DFT results

[r2SCAN+rVV10] clean Si(111)-2×2 with adatoms, band of the Si-H stretch of SiH bonded to three Si (one mode per cell) at the reacting site after the step GeH4(g) → GeH3* + H* (at an adatom and the nearest rest atom (bare Si and bare Si)), 1.5 nm² cell (remark: the product may have lower forms): harmonic wavenumber = 2149 cm-1, anharmonic wavenumber (Morse estimate) = 2069 cm-1, harmonic wavenumber with D in place of H = 1545 cm-1
[rev-vdW-DF2] low-cristobalite SiO2(101) (single-silanol coverage: 4.9 nm⁻²), band of the O-H stretch of weakly hydrogen-bonded OH bonded to Hf and Si (one mode per cell) at the reacting site after the step Hf-O-H* + ZrCl4 → Hf-O-ZrCl3* + HCl (earlier: HfCl4 binds at O-H and loses Cl as HCl, then H2O replaces the grafted group's Cl with OH, releasing HCl (three times)), 1.6 nm² cell (remark: such values missed their lab check in r2SCAN+rVV10; the product may have lower forms): harmonic wavenumber = 3420 cm-1